Calculated properties

Crystal & Space group & Method & Bulk modulus [GPa] \\
\hline
Th₂N₂S & No. 164 & DFT-r2SCAN & 129 \\